Calculated properties

Formula; Case; Method; Remark; Result
surface reaction Si3H8(ads) → SiH3SiHSiH3(ads) + H(ads) on Co/Si-terminated CoSi(100) initially covered with PF3 at 4.3 per nm²; simulation cell of 1.17 nm² in the surface plane; r2SCAN+rVV10//rev-vdW-DF2; "the same calculation in rev-vdW-DF2 missed its lab check on clean surfaces' barriers; an adsorbate has partly split; the slab's lower magnetic state isn't used; further bonds break past the saddle"; reverse barrier referenced to the products adsorbed separately 1.36 eV
SiH3CH3* → CH3* + SiH3* on the (111) face of NiSi, Ni/Si-terminated, with 1.3 iPr-amd nm⁻² preadsorbed; 1.54 nm² cell, iPr-amd: N,N'-diisopropylacetamidinate; RPBE//rev-vdW-DF2; only an estimate, as no saddle converged; "reverse barrier referenced to the products adsorbed separately 2.29 eV; transition-state energy relative to the gas-phase reactant 1.92 eV"
CH3CH2OH* dissociating to CH3CHOH* + H* on Ru(0001) at 1.9 chd/nm²; 1.59 nm² cell, chd: 1,3-cyclohexadiene; RPBE//rev-vdW-DF2; -; reverse barrier referenced to the products adsorbed separately 0.83 eV
reaction SiCl* → Cl* + Si* on Si-terminated NbSi2(10-12) precovered with 3.9 N per nm²; simulation cell of 1.53 nm² in the surface plane; r2SCAN+rVV10//rev-vdW-DF2; "the same calculation in rev-vdW-DF2 missed its lab check on clean surfaces' barriers; the surface itself rearranges; the layer rearranges into a lower form than its reference; the layer has a lower arrangement that the search missed; the search may have missed a lower arrangement of the layer"; reverse barrier referenced to the products adsorbed separately 0.51 eV
cleavage of NiCl2* into NiCl* and Cl* on NiAl(110) with Al/Ni termination and 7.5 preadsorbed Cl per nm²; simulation cell of 0.94 nm² in the surface plane; r2SCAN+rVV10//rev-vdW-DF2; "the same calculation in rev-vdW-DF2 missed its lab check on clean surfaces' barriers; the saddle has no imaginary mode on a rigid slab; the layer rearranges into a higher form than its reference, and a lower one may exist"; "reverse barrier referenced to the products adsorbed separately 1.10 eV; transition-state energy relative to the gas-phase reactant -1.53 eV; TS energy shift, covered minus clean surface, gas-referenced 1.03 eV"
Si3H8* splitting into SiH3SiH2* and SiH3* on the (111) facet of C54-TiSi2, Si-terminated, with 4.4 CH3CH(CH3)O per nm² preadsorbed; simulation cell of 1.36 nm² in the surface plane; RPBE//rev-vdW-DF2; "the surface itself rearranges; the layer rearranges into a higher form than its reference, and a lower one may exist; an adsorbed state may be short-lived; the layer has a lower arrangement that the search missed; the saddle has no imaginary mode on a rigid slab; counts from the reactant's rearranged layer; the top may be too high, as its layer is in a higher form than the reactant's; the search may have missed a lower arrangement of the layer"; reverse barrier referenced to the products adsorbed separately 1.17 eV
H loss from adsorbed CH3CH2OH to give CH2CH2OH* and H* on Ir(111) after preadsorption of 1.9 C5H5 per nm²; simulation cell of 1.61 nm² in the surface plane; RPBE//rev-vdW-DF2; the layer has a lower arrangement that the search missed; reverse barrier referenced to the products adsorbed separately 0.88 eV
reaction Si2H6* → SiH3SiH2* + H* on Si-terminated MnP-type RhSi(011) (axes b < a < c) precovered with 4.4 CH2CHCH2 per nm²; simulation cell of 1.58 nm² in the surface plane; RPBE//rev-vdW-DF2; "the layer rearranges into a higher form than its reference, and a lower one may exist; the barrier may be too high, as the path starts above the reactants' lowest state; the saddle is mainly another motion than the bond's breaking"; reverse barrier referenced to the products adsorbed separately 2.31 eV
H transfer to the surface (SiH3CH3* → SiH2CH3* + H*) on the Si-terminated CoSi2(111) slab with a preadsorbed Co layer of 5.4 atoms nm⁻²; simulation cell of 1.12 nm² in the surface plane; RPBE//rev-vdW-DF2; the saddle has no imaginary mode on a rigid slab; "reverse barrier referenced to the products adsorbed separately 0.64 eV; transition-state energy relative to the gas-phase reactant -0.97 eV"
the reaction AlH(CH3)2* → Al(CH3)2* + H* on Al/Sc-terminated Al3Sc(111) precovered with 8.6 Cl per nm²; 1.16 nm² cell; r2SCAN+rVV10//rev-vdW-DF2; "the same calculation in rev-vdW-DF2 missed its lab check on clean surfaces' barriers; the layer rearranges into a higher form than its reference, and a lower one may exist; the saddle has no imaginary mode on a rigid slab"; reverse barrier referenced to the products adsorbed separately 0.38 eV
reaction Si2H6* + Cl* → SiH3SiH2* + HCl* on Si-terminated PtSi(011) (axes b < a < c) precovered with 6.3 Cl per nm²; simulation cell of 1.58 nm² in the surface plane; optB88-vdW//rev-vdW-DF2; "the same calculation in rev-vdW-DF2 missed its lab check on clean surfaces' barriers; the barrier may be too high, as the path starts above the reactants' lowest state; the surface itself rearranges; the layer rearranges into a higher form than its reference, and a lower one may exist"; reverse barrier referenced to the products adsorbed separately 1.14 eV
elementary step CH3CH2OH* → CH2CH2OH* + H* on I-covered Mo(110) with 5.3 preadsorbed I atoms per nm²; simulation cell of 1.12 nm² in the surface plane; r2SCAN+rVV10//rev-vdW-DF2; "the same calculation in rev-vdW-DF2 missed its lab check on clean surfaces' barriers; the barrier may be too high, as the path starts above the reactants' lowest state"; "reverse barrier referenced to the products adsorbed separately 1.08 eV; transition-state energy relative to the gas-phase reactant 0.23 eV; TS energy shift, covered minus clean surface, gas-referenced 0.68 eV"
the reaction CuCl* → Cu* + Cl* on Al-terminated θ-CuAl2(001) precovered with 6.2 C2H5 per nm²; 1.46 nm² cell; optB88-vdW//rev-vdW-DF2; "the same calculation in rev-vdW-DF2 missed its lab check on clean surfaces' barriers; the surface itself rearranges; the layer rearranges into a lower form than its reference; an adsorbed atom has sunk below the surface; the layer has a lower arrangement that the search missed"; reverse barrier referenced to the products adsorbed separately 1.31 eV
the reaction Si2H6* → 2 SiH3* on Si-terminated tetragonal WSi2(112) precovered with 18.5 W per nm²; 1.24 nm² cell; r2SCAN+rVV10//rev-vdW-DF2; "the same calculation in rev-vdW-DF2 missed its lab check on clean surfaces' barriers; an adsorbed state may be short-lived; the layer is metastable; only an estimate, as no saddle converged; a reactant or product has no intact minimum"; reverse barrier referenced to the products adsorbed separately 1.95 eV
the reaction SiH3Cl* → SiH3* + Cl* on Si-terminated TaSi2(10-12) precovered with 9.2 Cl per nm²; 1.53 nm² cell; rev-vdW-DF2; "this method missed its lab check on clean surfaces' barriers; the surface itself rearranges; the layer rearranges into a higher form than its reference, and a lower one may exist; an adsorbed state may be short-lived; the layer has a lower arrangement that the search missed; the barrier may be too high, as the path starts above the reactants' lowest state; counts from the reactant's rearranged layer; the top may be too high, as its layer is in a higher form than the reactant's; may include a further rebuilding of the surface; the layer is metastable"; reverse barrier referenced to the products adsorbed separately 1.54 eV
elementary step MoCl5* → MoCl4* + Cl* on the Si-terminated (110) surface of Mo3Si at a preadsorbed Si coverage of 8.9 nm⁻²; simulation cell of 1.35 nm² in the surface plane; optB88-vdW//rev-vdW-DF2; "the same calculation in rev-vdW-DF2 missed its lab check on clean surfaces' barriers; further bonds break past the saddle"; "reverse barrier referenced to the products adsorbed separately 0.70 eV; transition-state energy relative to the gas-phase reactant -2.51 eV; TS energy shift, covered minus clean surface, gas-referenced 0.99 eV"
reaction H2* → 2 H* on Al-terminated RuAl(100) precovered with 5.6 I per nm²; simulation cell of 1.07 nm² in the surface plane; optB88-vdW//rev-vdW-DF2; the same calculation in rev-vdW-DF2 missed its lab check on clean surfaces' barriers; "reverse barrier referenced to the products adsorbed separately 1.18 eV; transition-state energy relative to the gas-phase reactant 0.89 eV; TS energy shift, covered minus clean surface, gas-referenced 0.03 eV"
SiH3Cl* → SiH2Cl* + H* on δ-Ni2Si(100) (b < a < c), Ni-terminated, 13.4 Si nm⁻² precoverage; simulation cell of 1.05 nm² in the surface plane; RPBE//rev-vdW-DF2; the surface itself rearranges; "reverse barrier referenced to the products adsorbed separately 1.97 eV; transition-state energy relative to the gas-phase reactant 0.85 eV"
reaction Si3H8* → SiH3SiH2* + SiH3* on Si-terminated IrSi(011) (axes b < a < c) precovered with 2.5 CH2CHCH2 per nm²; simulation cell of 1.57 nm² in the surface plane; r2SCAN+rVV10//rev-vdW-DF2; "the same calculation in rev-vdW-DF2 missed its lab check on clean surfaces' barriers; the layer rearranges into a higher form than its reference, and a lower one may exist; the path may rise further; only an estimate, as no saddle converged; further bonds break past the saddle"; "reverse barrier referenced to the products adsorbed separately 4.07 eV; transition-state energy relative to the gas-phase reactant 0.27 eV"
HI(ads) → H(ads) + I(ads) on Al/Rh-terminated RhAl(110) with a preadsorbed I coverage of 4.9 nm⁻²; simulation cell of 1.01 nm² in the surface plane; optB88-vdW//rev-vdW-DF2; "the same calculation in rev-vdW-DF2 missed its lab check on clean surfaces' barriers; a lower path, on which other bonds change too, may exist"; "reverse barrier referenced to the products adsorbed separately 1.46 eV; transition-state energy relative to the gas-phase reactant 0.05 eV"
dissociation of adsorbed TiBr into adsorbed Ti and Br on the Al-terminated Al3Ti(110) surface precovered with 5.7 Al(CH3) per nm²; simulation cell of 1.4 nm² in the surface plane; rev-vdW-DF2; "this method missed its lab check on clean surfaces' barriers; the layer rearranges into a lower form than its reference; an adsorbed state may be short-lived; the layer has a lower arrangement that the search missed; the barrier may be too high, as the path starts above the reactants' lowest state; the saddle has no imaginary mode on a rigid slab; counts from the reactant's rearranged layer; the top may be too high, as its layer is in a higher form than the reactant's; the search may have missed a lower arrangement of the layer"; reverse barrier referenced to the products adsorbed separately 0.91 eV
dissociation of adsorbed TaBr into adsorbed Ta and Br on Al-terminated Al3Ta(110) precovered with 6.5 Al per nm²; simulation cell of 1.4 nm² in the surface plane; optB88-vdW//rev-vdW-DF2; "the same calculation in rev-vdW-DF2 missed its lab check on clean surfaces' barriers; an adsorbed state may be short-lived; the barrier may be too high, as the path starts above the reactants' lowest state; the surface itself rearranges"; reverse barrier referenced to the products adsorbed separately 0.22 eV
reaction Si2H6* → 2 SiH3* on Ru/Si-terminated CsCl-type RuSi(110) precovered with 14.4 Si per nm²; simulation cell of 0.97 nm² in the surface plane; RPBE//rev-vdW-DF2; the surface itself rearranges; "reverse barrier referenced to the products adsorbed separately 2.06 eV; transition-state energy relative to the gas-phase reactant 1.52 eV"